| Crystal | Space group | System | Method | Remark | Result |
|---|---|---|---|---|---|
| H_ad on the Si-terminated TaSi₂(101̄2) slab already carrying 7.9 Br adatoms per nm² | - | slab area 1.53 × 10⁻¹⁴ cm² per cell | RPBE//rev-vdW-DF2 | the same calculation in rev-vdW-DF2 missed its lab check on clean surfaces; the surface itself rearranges; the layer has a lower arrangement that the search missed; may include a further rebuilding of the surface | formation energy relative to H₂(g) -0.08 eV; adsorption energy relative to that on the clean surface (positive = destabilized) 0.14 eV |
| a-ZrO₂/a-SiO₂ interface with a nearby oxygen vacancy | - | a-ZrO₂ side, 0.6 Å from interface 2, local coordination 1 Si + 2 Zr | HSE06 | one site in one model; a metastable level; a nearby site is lower; a lower state of another sort isn't counted; includes a wider rearrangement of the stack; this method missed its lab check | (+1/0) charge transition level above the a-ZrO₂ VBM 2.57 eV; EC − Et (+1/0, a-ZrO₂) 2.49 eV; (+1/0) charge transition level above the a-SiO₂ VBM 3.04 eV; EC − Et (+1/0, a-SiO₂) 4.43 eV |
| YAl₃N₄ | Cm | Ag_Al, chemically ordered alloy, 2a site, 4 N neighbors, mean bond length 1.96 Å | DD-RSH-CAM | less sure for a partly filled d or f shell; the carriers may be the host's own; a charge may not be stable | trap level Et − Ev (3+/4+) 0.92 eV; trap depth Ec − Et (3+/4+) 3.34 eV |
| perovskite (BaTiO₃)_8 containing 2 Ba-site Na and 2 Ti-site Ta | - | stress-free SQS, one configuration, sp. gr. Cm, pseudocubic c ≥ b ≥ a | LDA | not checked against measurements; the cell is polar, so this may be a frozen ferroelectric's response; includes local shifts around the defects | ionic contribution to the polarization based on formal charges 17.4 μC cm⁻² |
| loss of one I atom from adsorbed SiI₄ to the surface, forming SiI₃* and I*, on Si-terminated Mo₅Si₃(110) | - | - | RPBE//rev-vdW-DF2 | the barrier may be too low, as DFT didn't follow the whole path; it probably has a faster way to split | transition-state energy relative to the adsorbed reactant 0.34 eV; saddle-point energy with respect to the gaseous reactant -0.39 eV |
| one Sc atom on free-standing monolayer 1H-MoSe2 with O in place of one Se of the upper face | - | - | rev-vdW-DF2 on r²SCAN+rVV10 geometries | the same calculation in r2SCAN+rVV10 missed its lab check | binding energy at the most stable site, relative to the free atom (positive = bound) 3.52 eV; ΔETS for atom permeation, referenced to the gas-phase atom -0.76 eV; energy at the most stable site relative to an adatom on the pristine sheet -1.64 eV; energy relative to an adatom on the pristine sheet at the transition state for passing through 1.12 eV |
| wurtzite GaN | P63mc | Al on Ga's site next to Sn on Ga's site, charge +1, atom: N with 1 Al at 1.91 Å, 2 Ga at 1.98 Å and 1 Sn at 2.05 Å, 1.9 Å from the defect | r2SCAN | - | ground-state partial charge on nitrogen from Bader analysis -1.77 e; N Bader charge variation ΔQ with respect to the perfect lattice -0.16 e |
| α-quartz germanium dioxide | P3₁21 | (Al_Ge–Hᵢ) defect complex, charge 0, atom: O with 1 Ge at 1.71 Å and 1 Al at 1.73 Å, 1.7 Å from the defect | r²SCAN ΔSCF | such values missed their lab check | O 1s core-level shift relative to the perfect crystal -0.84 eV; initial-state O 1s binding-energy shift with respect to the pristine crystal -1.10 eV; final-state term of the O 1s CLS (referenced to the defect-free bulk) 0.26 eV |
| a-InGaO (In:Ga = 3:1) | - | In atom (bonded to 5 O; to 6 O without the defect; 2.55 Å from the defect) at an O vacancy holding two H (charge 0; as two H on metals; the missing O was bonded to 2 In and 2 Ga; nearest metals Ga at 1.8 Å, In at 2.3 Å, Ga at 2.5 Å, In at 2.6 Å and Ga at 3.5 Å) | r2SCAN | not checked against measurements; a learned potential made the glass; with the core hole its sign may differ | initial-state In 1s core-level binding energy shift relative to the In average in the defect-free film 0.20 eV; In 1s binding energy shift without final-state effects, relative to the same atom in the absence of the defect 0.28 eV |
| excess Ag atom in non-crystalline LaAlO₃ | - | total charge +1, sample mean over the set of cells | r²SCAN+rVV10 on r²SCAN geometries | not checked against measurements; a learned potential made the glass | Em (10 Å, from lowest-energy site) 1.97 eV |
| the reaction Ni(CH3N(CH3)CH2C(CH3)O)(dmap)* → Ni(dmap)* + CH3N(CH3)CH2C(CH3)O* on Al-terminated NiAl(100) | - | dmap: 1-dimethylamino-2-propoxide | harmonic transition-state theory on RPBE//rev-vdW-DF2 | an earlier saddle may be higher | log10 kb (s⁻¹ per site, unit coverages) at 300 °C -4.2 |
| Sn-substituted Pca2₁ HfO₂, 6.25% of cation sites | - | (111) film with εxx = εyy = -2% in the film plane, one Hf₃₀Sn₂O₆₄ SQS supercell, homogeneous reversal via space group Pbcm, O atoms traversing the cation planes | r²SCAN+rVV10 | this method missed its lab check; real films switch at far lower fields | intrinsic coercive field for forward switching, from the steepest slope of the energy path 16.3 MV/cm; intrinsic coercive field from max. dE/dP along the path, backward switching 16.2 MV/cm |
| polar orthorhombic (space group No. 29) Hf₀.₅Zr₀.₅O₂ co-substituted with La (6.25% of cation sites) and Ce (3.12% of cation sites) plus compensating O-site vacancies (1.56% of O sites) | - | zero stress, single Zr₁₅Hf₁₄La₂CeO₆₃ SQS cell, homogeneous polarization switching with polar and spacer layers interchanged | PBEsol | not checked against measurements | switching barrier Eb 40.8 meV per formula unit; end-point energy difference of the switching path (final minus initial) at fixed dopant arrangement 16.1 meV per formula unit; switched charge density along c divided by two (Ps) 45.1 μC cm⁻² |
| 2H-molybdenum disulfide | - | Ca_Mo | DD-RSH-CAM | the carriers may be the host's own | trap depth Ec − Et (2-/-) 0.60 eV |
| reaction SiH₄* → SiH₃* + H* on Si-terminated Mo₃Si(110) precovered with 3.0 CO per nm² | - | slab area 1.35 × 10⁻¹⁴ cm² per cell | rev-vdW-DF2 | this method missed its lab check on clean surfaces' barriers | transition-state energy relative to the adsorbed reactant 0.20 eV; ETS − E(separately adsorbed products) 0.09 eV; saddle-point energy with respect to the gaseous reactant -1.19 eV; ETS(covered) − ETS(clean), both relative to the gas phase 0.00 eV |
| initially clean a-HfO₂ carrying 7.5 HCl per square nanometre | - | recoil ejection of H2O from the surface, E_recoil = 0.671 eV applied to H₂O as a whole along the outward surface normal, no covalent bond to the surface, O 0.14 Å below the topmost atom, 1.19 nm² surface cell, 0 K, one trajectory | r²SCAN molecular dynamics | may be off, as the trajectory didn't conserve energy well; a learned potential made the glass | maximum atomic displacement in the slab as the H₂O clears the surface 0.34 Å |
| InP | F-43m | perfect screw dislocation, Burgers vector 1/2⟨110⟩, line along ⟨110⟩, lowest core structure found, dipole array with cores 20 Å apart | r2SCAN | the same calculation in HSE06 missed its lab check | topmost filled level measured from the top of the bulk valence band, at a bulk gap of 1.03 eV 0.31 eV; lowest unoccupied level relative to the bulk VBM (bulk band gap 1.03 eV) 0.97 eV |
| tetragonal rutile tin dioxide | - | (F_O–N_O) defect complex, charge +1, spin 1/2, about C2v symmetry, nucleus: O with 3 Sn at 2.05 to 2.07 Å, 3.43 Å from the atom with the most spin, mean of 2 alike | DD-PBE0 on HSE06 geometries | - | Fermi contact hyperfine coupling a_iso of ¹⁷O 0.13 MHz; ¹⁷O dipolar hyperfine coupling T (A∥ = a_iso + 2T) -0.80 MHz; ¹⁷O quadrupole coupling constant 6.48 MHz; spin density integrated over the atom's Voronoi cell 0.003 electrons |
| a single Pt adatom on W(110) under 1.5% of biaxial tension | - | - | RPBE | the same calculation in r2SCAN+rVV10 missed its lab check on metal adatoms | energy of adsorption from the free atom (negative for stable adsorption) -5.972 eV |
| P63mc GaN containing 1.2×10²¹ cm⁻³ of Sn_N substitutional defects (2.78% of N sites) | - | neutral dopants arranged periodically, fixed undoped r2SCAN cell, without spin-orbit interaction | LAK on r²SCAN geometries | not checked against measurements | calculated second-lowest minority-spin in-gap impurity band, mean energy above the VBM 1.82 eV; calculated onset of the second-lowest minority-spin impurity band within the bandgap above E_VBM 1.55 eV; calculated second-lowest minority-spin in-gap impurity band, top above E_VBM 2.37 eV; filling of the second-lowest minority-spin dopant-induced band in the gap 86 %; percentage of the second-lowest minority-spin in-gap impurity band on Sn 37 %; contribution of the neighbors of Sn to the second-lowest minority-spin impurity band in the gap 27 % |
| Co diffusion along the Σ9 (114)[1-10] symmetric tilt grain boundary in fcc Cu | - | - | r2SCAN | this method missed its lab check | Q = E_f + Em along [11̄0] (E_f = 0 if no defect must form) 1.49 eV; Q = E_f + Em along [221̄] (E_f = 0 if no defect must form) 1.59 eV; activation energy in the easiest direction minus the bulk value -0.49 eV; activation enthalpy of s·δ·Dgb relative to volume diffusion, lowest-energy direction -0.50 eV |
| amorphous Ga-Zn oxide (Ga:Zn = 5:1) | - | O atom (bonded to 3 Ga; 2.68 Å from the defect) at interstitial H (charge -1; as H on metal; nearest metals Zn at 1.6 Å, Ga at 1.8 Å, Ga at 2.7 Å, Ga at 2.8 Å and Ga at 2.8 Å) | r2SCAN | such values missed their lab check; a learned potential made the glass; usually not the lowest form at this charge | nuclear quadrupole coupling constant C_Q of ¹⁷O 5.74 MHz; quadrupole asymmetry parameter η 0.19 |
| bare anatase TiO2(101) | - | F atom (bonded to C, and to Ti of the surface) of intact adsorbed hexafluoroacetylacetone (enol), coverage 0.86 per nm² | HSE06 ΔSCF on r²SCAN+rVV10 geometries | not checked against measurements; at best metastable, as a reacted form is lower | F 1s binding energy shift relative to F bonded to C in gas-phase hexafluoroacetylacetone (1.32 Å from its heavy neighbor) -1.54 eV |
| bare monoclinic ZrO2(-111) | - | reaction N2H4 → NHNH2* + H* (dissociative adsorption), 1.33 nm² cell | HSE06-D3(BJ)//r²SCAN+rVV10 | r2SCAN+rVV10 missed its lab check on barriers; a higher saddle may lie on the way | E_act (adsorbed reactants → TS) 0.94 eV; transition-state energy relative to the separated reactants -0.93 eV; reverse barrier 0.23 eV |
| bare (111)-oriented platinum surface | - | Ni atom (in C3NiO3; bonded to 3 C, and to 3 Pt of the surface) of the adsorbed product of the step Ni(CO)4 → Ni(CO)3* + CO*, adsorbed at an areal density of 0.94/nm² | RPBE ΔSCF on r²SCAN+rVV10 geometries | its lab check passed, but had no case like this; the program warned about the relaxation's electronic state; its calibration, in a metal, may not carry over; the product may have lower forms; less sure for a transition metal in a compound | Ni 2p3/2 binding energy (referenced to the Fermi level, calibrated to one measured line) 853.27 eV |
| reactant complex of the gas-phase ligand exchange Ru(acac)3 + BH3 → RuH(acac)2 + BH2OC(CH3)(CHC(CH3)(O)) | - | doublet; acac: acetylacetonate | PBE0-D3(BJ)//ωB97X-D3(BJ) | not checked against measurements | enthalpy minus the summed enthalpies of the isolated reactants, all at 298 K -75.0 kJ mol⁻¹ |
| the product complex of the gas-phase ligand exchange RhF6 + In(CH3)3 → Rh(CH3)F5 + In(CH3)2F | - | quartet | r²SCAN-D4//ωB97X-D3(BJ) | not checked against measurements | enthalpy minus the summed enthalpies of the isolated reactants, all at 298 K -402.0 kJ mol⁻¹ |
| splitting of Hf(NH₃)Br₄* into HfBr₄* + NH₃* on the mixed hafnium/nitrogen-terminated HfN(100) surface | - | - | harmonic transition-state theory on r²SCAN+rVV10//rev-vdW-DF2 | the same calculation in rev-vdW-DF2 missed its lab check on barriers; a stray imaginary mode, so a lower structure may lie near; no saddle was found on the path | base-10 logarithm of the forward reaction rate constant in s⁻¹ at 200 °C 4.5; base-10 logarithm of the forward reaction rate constant in s⁻¹ at 300 °C 6.7; base-10 logarithm of the forward reaction rate constant in s⁻¹ at 400 °C 8.3; log10 kb (s⁻¹ per site, unit coverages) at 300 °C 6.9 |
| amorphous SiO2 of ordinary density, built by bond switching | - | one HCl molecule, at one cell's bottleneck, in a ring of 7 Si and 7 O atoms, centred 2.13 Å from the nearest atom of the undisturbed glass, closest contact H to O 1.65 Å | rev-vdW-DF2 on r²SCAN+rVV10 geometries | not checked against measurements; the glass is a bond-switching model | permeation barrier (highest point on the lowest-barrier path through the glass, relative to the free gas) 1.46 eV; diffusion activation energy ED (maximum along the most favourable pathway through the glass, measured from the most stable site) 1.89 eV |
| second transition state in the aqueous cleavage of the Si-H bond of Si(OSiH3)(SiH3)2-H (a cluster model of silicon's native oxide) by NH2O⁻ | - | 3 further explicit waters, etchant at 1 mol/L, associative path; at this point: Si-H breaks and H transfer | ωB97M-V/SMD//B3LYP-D4 | - | Si–H(leaving group) Wiberg bond index 0.11; IAO atomic charge at the Si centre 1.00 e; partial charge on the leaving hydrogen from intrinsic atomic orbital analysis -0.28 e |
| bare (100)-oriented MgO surface | - | ordered monolayer of the thiol C4H10S (R-SH → RS* + H*, R = butyl, H* on a surface anion), 4.55 molecules per square nanometre, with 2 in the computational cell | rev-vdW-DF2 | this kind of calculation missed its lab check; such tilts were far too large; protons moved, so the layer isn't quite the equation's product | average inclination of the tails to the substrate normal 29.5 ° |
| one Br atom on free-standing single-layer 1H-MoS₂ with an opposite-face S divacancy of minimal separation | - | at the saddle point for passage through the sheet | RPBE-D3(0) on r²SCAN+rVV10 geometries | bonds of the sheet break open; new bonds form within the sheet | M_tot (spin) 1 μ_B |